| Crystal | Space group | Method | Result |
|---|---|---|---|
| intermetallic CaZrIr4 | F-43m | r²SCAN | ε2 at 3 eV excluding the intraband (Drude) term 14; ε2 at 5 eV excluding the intraband (Drude) term 7.3 |
| AgCu6VMo5O24 | P1 | r2SCAN+U | average Bader volume of Ag 19.8 Å^3; average Bader volume of Cu 9.7 Å^3; average Bader volume of V 7.5 Å^3; average Bader volume of Mo 10.9 Å^3; average Bader volume of O 15.4 Å^3 |
| Y2MgTiN (yttrium magnesium titanium nitride) | P4/mmm | r²SCAN | average partial charge on yttrium by Bader partitioning 1.28 e; average partial charge on magnesium by Bader partitioning -0.46 e; average partial charge on titanium by Bader partitioning -0.06 e; average partial charge on nitrogen by Bader partitioning -2.04 e |
| KCe2Br7 (potassium cerium bromide) | Cmmm | r2SCAN+U shifted to the HSE06 gap | n (E ∥ a, λ = 589 nm) 1.73; refractive index along the b axis at 589 nm 1.74; refractive index nc at 589 nm 1.70 |
| FeTi6S12 (iron titanium sulfide) | C2/m | r²SCAN | volume dependence of the magnetic moment, ∂ln m/∂ln V 1.13; hydrostatic bulk modulus 49.5 GPa |
| Li4MnBr6F | F-43m | r2SCAN+U+rVV10 | average Bader volume of Li 3.7 Å^3; average Bader volume of Mn 10.8 Å^3; average Bader volume of Br 39.2 Å^3; average Bader volume of F 19.8 Å^3 |
| C22H42 | P-1 | r2SCAN+rVV10 | average Bader volume of C 8.8 Å^3; average Bader volume of H 6.6 Å^3 |
| Sr2NiSi3 (strontium nickel silicide) | Fmmm | r²SCAN | mean atomic volume 22.2 Å³ per atom |
| intermetallic CaY | P-3m1 | r²SCAN | hyperbolic bandwidth 0.00 eV; average interband dielectric loss factor ε″ over the 800–2500 nm band 27 |
| C5H7ClNO4PZn | P2_1/c | r2SCAN+rVV10 | K0 22 GPa |
| Na5AmO6 (sodium americium oxide) | C2/m | r²SCAN | 6d-projected electron count per Am site in the occupied bands 1.7; barycentre of the filled part of the Am 6d band referenced to the valence band edge Ev -3.67 eV; 5f-projected electron count per Am site in the occupied bands 5.9; barycentre of the filled part of the Am 5f band referenced to the valence band edge Ev -1.66 eV; 2p-projected electron count per O site in the occupied bands 4.8; barycentre of the filled part of the O 2p band referenced to the valence band edge Ev -2.37 eV |
| NH4VO(PO4)·H2O | P2_1 | r2SCAN+U+rVV10 | ΔEf -1.54 eV atom⁻¹ |